Simulation summary

tetragonal K2HgO2 (001)/monoclinic Ga2O3 (100) heterointerface by r2SCAN+rVV10 with HSE06 band edges -> band offset VBM(K2HgO2) − VBM(Ga2O3) 2.21 eV, band offset CBM(K2HgO2) − CBM(Ga2O3) 1.33 eV
cubic MgTe2 (100) covered by face-centered cubic Au (100), fit 3 by r2SCAN+rVV10 with HSE06 band edges (remark: this method failed a lab check: a barrier's change between two metals on one substrate) -> φ_Bn 1.02 eV, φ_Bp 0.720 eV
H-phase Ti2AlN (0001)/cubic YB6 (111) stack by r2SCAN+rVV10 -> work of separation per unit area 4.66 J/m2, shortest film–substrate distance 2.36 Å, Φ(Ti2AlN) − Φ(YB6) 0.706 eV
hexagonal Hf (0001)/hexagonal BeO (10-10) stack, fit 3 by r2SCAN+rVV10 (remark: this method failed a lab check: work of separation) -> work of separation per unit area 1.48 J/m2
MoSTe on Bi2Te3 by r2SCAN+rVV10 (remark: unreliable, as it has next to no gap) -> E_b 15.6 meV/Å², interface spacing 3.80 Å, interface dipole barrier -0.127 eV
Pm-3n Nb3Au(100) on P63/mmc Nb2GaC(0001) by r2SCAN+rVV10 -> work of separation per unit area 4.87 J/m2, shortest film–substrate distance 2.77 Å, Φ(Nb3Au) − Φ(Nb2GaC) -0.243 eV
tetragonal TaMoN (001)/cubic TaN (100) stack by r2SCAN+rVV10 -> work of separation per unit area 3.64 J/m2, shortest film–substrate distance 2.24 Å, Φ(TaMoN) − Φ(TaN) -0.360 eV
Ir (100) contact to 1L WS2 by r2SCAN+rVV10 with HSE06 band edges (remark: this method failed a lab check: a barrier's change between two contacts, against spectra) -> φ_Bn 0.935 eV, φ_Bp 1.13 eV
hexagonal MoC (10-10)/body-centered cubic W (110) stack, fit 3 by r2SCAN+rVV10 -> work of separation per unit area 6.11 J/m2, shortest film–substrate distance 2.00 Å, Φ(MoC) − Φ(W) 0.628 eV
P6/mmm YGa2(10-11) on P63/mmc Zr(0001) by r2SCAN+rVV10 -> work of separation per unit area 2.85 J/m2, shortest film–substrate distance 2.80 Å, Φ(YGa2) − Φ(Zr) -0.260 eV
hexagonal BaNiO3 (11-20)/orthorhombic Cs2P3 (001) heterointerface by r2SCAN+rVV10 with HSE06 band edges -> band offset VBM(BaNiO3) − VBM(Cs2P3) -2.67 eV, band offset CBM(BaNiO3) − CBM(Cs2P3) -0.861 eV
Ba3Be on amorphous ZrO2 by r2SCAN with HSE06 band edges (remark: a learned potential made the glass; doubtful) -> φ_Bp 4.35 eV
orthorhombic In4Se3 (100)/monoclinic PaOBr3 (10-1) stack by r2SCAN+rVV10 -> work of separation per unit area 0.251 J/m2, shortest film–substrate distance 2.79 Å, potential step due to the interface dipole -0.924 eV
rhombohedral Bi (01-12)/cubic TiN (100) stack by r2SCAN+rVV10 -> work of separation per unit area 0.806 J/m2, shortest film–substrate distance 3.22 Å, Φ(Bi) − Φ(TiN) 1.29 eV
orthorhombic Sr2SnS4 (010)/orthorhombic InI (010) heterointerface by r2SCAN+rVV10 with HSE06 band edges -> band offset VBM(Sr2SnS4) − VBM(InI) -1.36 eV, band offset CBM(Sr2SnS4) − CBM(InI) 0.805 eV
I-43d Th3Sb4(110) on Fm-3m Rb2PtCl6(110) by r2SCAN+rVV10 -> work of separation per unit area 1.02 J/m2, shortest film–substrate distance 2.73 Å, potential step due to the interface dipole -1.17 eV
quartz-type AlAsO4 (01-12)/SiO2 (100) [I-42d] stack, fit 2 by r2SCAN+rVV10 -> shortest film–substrate distance 1.59 Å
P-3m1 CaI2(0001) on P-3m1 Mg3Sb2(0001) by r2SCAN+rVV10 with HSE06 band edges -> band offset VBM(CaI2) − VBM(Mg3Sb2) -3.99 eV, band offset CBM(CaI2) − CBM(Mg3Sb2) -0.226 eV
vertical phosphorene/MoSe2 heterostructure of monolayers by r2SCAN+rVV10 with HSE06 band edges (remark: this method failed a lab check: barrier for holes) -> band offset VBM(MoSe2) − VBM(phosphorene) -0.235 eV
Ru (11-20) contact to 1L MoSe2 by r2SCAN+rVV10 -> work per unit area to rigidly separate the interface 1.68 J/m2, interfacial separation d_int 2.19 Å, WF of the contact 4.45 eV, shift of the vacuum level caused by the 2D overlayer 0.154 eV
benitoite-type BaTiSi3O9 (0001)/hexagonal MoTe2 (0001) stack by r2SCAN+rVV10 -> shortest film–substrate distance 3.07 Å, potential step due to the interface dipole -0.137 eV
3C-Ag (100)/tetragonal AlInAs2 (112) [zincblende (110)] stack, fit 4 by r2SCAN+rVV10 -> shortest film–substrate distance 2.58 Å, potential step due to the interface dipole -0.279 eV
Fm-3m Cu(111) on P2/c YTaO4(010) by r2SCAN+rVV10 (remark: this method failed a lab check: work of separation) -> work of separation per unit area 0.674 J/m2
I-42d CuInS2(101) on P-4m2 AlInAs2(100) [zincblende (110)] by r2SCAN+rVV10 with HSE06 band edges -> band offset VBM(CuInS2) − VBM(AlInAs2) -0.374 eV, band offset CBM(CuInS2) − CBM(AlInAs2) -0.584 eV